Compound; Symmetry; Case; Theory; Resistivity at 300 K [μΩ cm]
C2N3Zr5; P-6m2; with the lattice vectors of Nb5C2N3; r²SCAN; 38